When an isolated pair of neutral F and Ge atoms (lowest electronic state found) is calculated with scalar-relativistic r2SCAN, the energy of the next electron configuration found above the lowest (0.6 Å apart) is 0.20 eV, the energy of the next electron configuration found above the lowest (0.7 Å apart) is 0.92 eV and the energy of the next electron configuration found above the lowest (0.8 Å apart) is 0.53 eV. We ran scalar-relativistic r2SCAN on a two-atom system of uncharged Mn and Sb in free space (lowest-energy electronic solution found) and found that its energy of the next electron configuration found above the lowest (1.6 Å apart) is 0.22 eV, its energy of the next electron configuration found above the lowest (1.8 Å apart) is 0.27 eV, its energy of the next electron configuration found above the lowest (2 Å apart) is 0.47 eV, its energy of the next electron configuration found above the lowest (2.2 Å apart) is 0.54 eV and its energy of the next electron configuration found above the lowest (2.4 Å apart) is 0.51 eV. When a two-atom system of uncharged Ca and Cs in free space (lowest-energy electronic solution found) is calculated with scalar-relativistic r2SCAN, the energy of the next electron configuration found above the lowest (1.3 Å apart) is 0.09 eV, the energy of the next electron configuration found above the lowest (1.4 Å apart) is 0.02 eV, the energy of the next electron configuration found above the lowest (1.5 Å apart) is 0.24 eV, the energy of the next electron configuration found above the lowest (1.6 Å apart) is 0.13 eV, the energy of the next electron configuration found above the lowest (1.8 Å apart) is 0.06 eV and the energy of the next electron configuration found above the lowest (2 Å apart) is 0.25 eV. We ran scalar-relativistic r2SCAN on a two-atom system of uncharged N and Ta in free space (lowest-energy electronic solution found) and found that its energy of the next electron configuration found above the lowest (0.45 Å apart) is 0.13 eV, its energy of the next electron configuration found above the lowest (0.5 Å apart) is 0.47 eV, its energy of the next electron configuration found above the lowest (0.6 Å apart) is 0.83 eV, its energy of the next electron configuration found above the lowest (0.7 Å apart) is 0.07 eV, its energy of the next electron configuration found above the lowest (0.8 Å apart) is 0.01 eV and its energy of the next electron configuration found above the lowest (0.9 Å apart) is 0.15 eV. When a two-atom system of uncharged Ca and I in free space (lowest-energy electronic solution found) is calculated with scalar-relativistic r2SCAN, the energy of the next electron configuration found above the lowest (1.4 Å apart) is 0.41 eV and the energy of the next electron configuration found above the lowest (1.5 Å apart) is 0.53 eV. When a two-atom system of uncharged Al and I in free space (lowest-energy electronic solution found) is calculated with scalar-relativistic r2SCAN, the energy of the next electron configuration found above the lowest (0.4 Å apart) is 0.04 eV, the energy of the next electron configuration found above the lowest (0.5 Å apart) is 0.05 eV, the energy of the next electron configuration found above the lowest (0.6 Å apart) is 0.84 eV, the energy of the next electron configuration found above the lowest (0.7 Å apart) is 0.87 eV, the energy of the next electron configuration found above the lowest (0.8 Å apart) is 0.47 eV and the energy of the next electron configuration found above the lowest (0.9 Å apart) is 0.49 eV. We ran scalar-relativistic r2SCAN on a two-atom system of uncharged O and Y in free space (lowest-energy electronic solution found) and found that its energy of the next electron configuration found above the lowest (0.25 Å apart) is 0.99 eV, its energy of the next electron configuration found above the lowest (0.3 Å apart) is 0.92 eV, its energy of the next electron configuration found above the lowest (0.35 Å apart) is 0.65 eV, its energy of the next electron configuration found above the lowest (0.4 Å apart) is 0.65 eV, its energy of the next electron configuration found above the lowest (0.45 Å apart) is 0.82 eV and its energy of the next electron configuration found above the lowest (0.5 Å apart) is 0.89 eV. We ran scalar-relativistic r2SCAN on an isolated pair of neutral As and Tc atoms (lowest electronic state found) and found that its energy of the next electron configuration found above the lowest (1.6 Å apart) is 0.42 eV, its energy of the next electron configuration found above the lowest (1.8 Å apart) is 0.01 eV, its energy of the next electron configuration found above the lowest (2 Å apart) is 0.09 eV and its energy of the next electron configuration found above the lowest (2.2 Å apart) is 0.30 eV. We ran scalar-relativistic r2SCAN on a two-atom system of uncharged Cs and Hg in free space (lowest-energy electronic solution found) and found that its energy of the next electron configuration found above the lowest (2.4 Å apart) is 0.35 eV, its energy of the next electron configuration found above the lowest (2.6 Å apart) is 0.19 eV, its energy of the next electron configuration found above the lowest (2.8 Å apart) is 0.02 eV, its energy of the next electron configuration found above the lowest (3 Å apart) is 0.14 eV, its energy of the next electron configuration found above the lowest (3.25 Å apart) is 0.34 eV and its energy of the next electron configuration found above the lowest (3.5 Å apart) is 0.51 eV. When an isolated pair of neutral Br and Y atoms (lowest electronic state found) is calculated with scalar-relativistic r2SCAN, the energy of the next electron configuration found above the lowest (0.4 Å apart) is 0.89 eV, the energy of the next electron configuration found above the lowest (0.45 Å apart) is 0.85 eV, the energy of the next electron configuration found above the lowest (0.9 Å apart) is 0.80 eV, the energy of the next electron configuration found above the lowest (1 Å apart) is 0.17 eV, the energy of the next electron configuration found above the lowest (1.1 Å apart) is 0.44 eV and the energy of the next electron configuration found above the lowest (1.2 Å apart) is 0.16 eV. When an isolated pair of neutral Ca and Tl atoms (lowest electronic state found) is calculated with scalar-relativistic r2SCAN, the energy of the next electron configuration found above the lowest (1.5 Å apart) is 0.23 eV, the energy of the next electron configuration found above the lowest (1.6 Å apart) is 0.37 eV, the energy of the next electron configuration found above the lowest (1.8 Å apart) is 0.62 eV, the energy of the next electron configuration found above the lowest (2 Å apart) is 0.90 eV, the energy of the next electron configuration found above the lowest (2.2 Å apart) is 0.95 eV and the energy of the next electron configuration found above the lowest (2.4 Å apart) is 0.55 eV. We ran scalar-relativistic r2SCAN on a two-atom system of uncharged Ag and Te in free space (lowest-energy electronic solution found) and found that its energy of the next electron configuration found above the lowest (0.35 Å apart) is 0.02 eV, its energy of the next electron configuration found above the lowest (0.4 Å apart) is 0.22 eV, its energy of the next electron configuration found above the lowest (0.5 Å apart) is 0.38 eV, its energy of the next electron configuration found above the lowest (0.6 Å apart) is 0.89 eV, its energy of the next electron configuration found above the lowest (0.7 Å apart) is 0.26 eV and its energy of the next electron configuration found above the lowest (0.8 Å apart) is 0.14 eV. We ran scalar-relativistic r2SCAN on an isolated pair of neutral Ne and Os atoms (lowest electronic state found) and found that its energy of the next electron configuration found above the lowest (2.6 Å apart) is 0.16 eV, its energy of the next electron configuration found above the lowest (2.8 Å apart) is 0.09 eV and its energy of the next electron configuration found above the lowest (3 Å apart) is 0.05 eV. When a two-atom system of uncharged Ne and Zr in free space (lowest-energy electronic solution found) is calculated with scalar-relativistic r2SCAN, the energy of the next electron configuration found above the lowest (1.2 Å apart) is 0.78 eV, the energy of the next electron configuration found above the lowest (1.3 Å apart) is 0.79 eV, the energy of the next electron configuration found above the lowest (1.4 Å apart) is 0.55 eV, the energy of the next electron configuration found above the lowest (1.5 Å apart) is 0.20 eV, the energy of the next electron configuration found above the lowest (1.6 Å apart) is 0.14 eV and the energy of the next electron configuration found above the lowest (1.8 Å apart) is 0.16 eV. We ran scalar-relativistic r2SCAN on an isolated pair of neutral Sc and Au atoms (lowest electronic state found) and found that its energy of the next electron configuration found above the lowest (2 Å apart) is 0.04 eV and its energy of the next electron configuration found above the lowest (2.2 Å apart) is 0.28 eV. When a two-atom system of uncharged Si and Au in free space (lowest-energy electronic solution found) is calculated with scalar-relativistic r2SCAN, the energy of the next electron configuration found above the lowest (1.2 Å apart) is 0.15 eV, the energy of the next electron configuration found above the lowest (1.3 Å apart) is 0.59 eV and the energy of the next electron configuration found above the lowest (1.4 Å apart) is 0.89 eV. We ran scalar-relativistic r2SCAN on a two-atom system of uncharged Li and Cl in free space (lowest-energy electronic solution found) and found that its energy of the next electron configuration found above the lowest (0.05 Å apart) is 0.63 eV, its energy of the next electron configuration found above the lowest (0.07 Å apart) is 0.38 eV, its energy of the next electron configuration found above the lowest (0.1 Å apart) is 0.39 eV, its energy of the next electron configuration found above the lowest (0.125 Å apart) is 0.87 eV and its energy of the next electron configuration found above the lowest (0.2 Å apart) is 1 eV. When a two-atom system of uncharged Pd and Ir in free space (lowest-energy electronic solution found) is calculated with scalar-relativistic r2SCAN, the energy of the next electron configuration found above the lowest (2.2 Å apart) is 0.01 eV. When a two-atom system of uncharged Mg and V in free space (lowest-energy electronic solution found) is calculated with scalar-relativistic r2SCAN, the energy of the next electron configuration found above the lowest (1.8 Å apart) is 0.47 eV, the energy of the next electron configuration found above the lowest (2 Å apart) is 0.10 eV, the energy of the next electron configuration found above the lowest (2.2 Å apart) is 0.20 eV, the energy of the next electron configuration found above the lowest (2.4 Å apart) is 0.29 eV and the energy of the next electron configuration found above the lowest (2.6 Å apart) is 0.23 eV. We ran scalar-relativistic r2SCAN on a two-atom system of uncharged Ta and W in free space (lowest-energy electronic solution found) and found that its energy of the next electron configuration found above the lowest (0.45 Å apart) is 0.39 eV, its energy of the next electron configuration found above the lowest (0.5 Å apart) is 0.66 eV, its energy of the next electron configuration found above the lowest (0.6 Å apart) is 0.15 eV, its energy of the next electron configuration found above the lowest (0.7 Å apart) is 0.24 eV, its energy of the next electron configuration found above the lowest (0.8 Å apart) is 0.72 eV and its energy of the next electron configuration found above the lowest (1.6 Å apart) is 0.93 eV. When a two-atom system of uncharged Na and S in free space (lowest-energy electronic solution found) is calculated with scalar-relativistic r2SCAN, the energy of the next electron configuration found above the lowest (0.4 Å apart) is 0.52 eV, the energy of the next electron configuration found above the lowest (0.45 Å apart) is 0.43 eV, the energy of the next electron configuration found above the lowest (1.8 Å apart) is 0.47 eV, the energy of the next electron configuration found above the lowest (2 Å apart) is 0.05 eV and the energy of the next electron configuration found above the lowest (2.2 Å apart) is 0.34 eV. When a two-atom system of uncharged F and Tl in free space (lowest-energy electronic solution found) is calculated with scalar-relativistic r2SCAN, the energy of the next electron configuration found above the lowest (0.25 Å apart) is 0.64 eV, the energy of the next electron configuration found above the lowest (0.3 Å apart) is 0.76 eV, the energy of the next electron configuration found above the lowest (0.35 Å apart) is 0.59 eV, the energy of the next electron configuration found above the lowest (0.4 Å apart) is 0.74 eV, the energy of the next electron configuration found above the lowest (0.6 Å apart) is 0.85 eV and the energy of the next electron configuration found above the lowest (1 Å apart) is 0.40 eV. When a two-atom system of uncharged K and V in free space (lowest-energy electronic solution found) is calculated with scalar-relativistic r2SCAN, the energy of the next electron configuration found above the lowest (0.35 Å apart) is 0.61 eV, the energy of the next electron configuration found above the lowest (0.7 Å apart) is 0.04 eV, the energy of the next electron configuration found above the lowest (0.8 Å apart) is 0.47 eV, the energy of the next electron configuration found above the lowest (0.9 Å apart) is 0.04 eV, the energy of the next electron configuration found above the lowest (1 Å apart) is 0.20 eV and the energy of the next electron configuration found above the lowest (1.5 Å apart) is 0.86 eV. We ran scalar-relativistic r2SCAN on an isolated pair of neutral O and Xe atoms (lowest electronic state found) and found that its energy of the next electron configuration found above the lowest (0.2 Å apart) is 0.06 eV, its energy of the next electron configuration found above the lowest (0.3 Å apart) is 0.57 eV, its energy of the next electron configuration found above the lowest (0.6 Å apart) is 0.62 eV, its energy of the next electron configuration found above the lowest (0.7 Å apart) is 0.89 eV, its energy of the next electron configuration found above the lowest (2 Å apart) is 0.67 eV and its energy of the next electron configuration found above the lowest (2.2 Å apart) is 0.43 eV.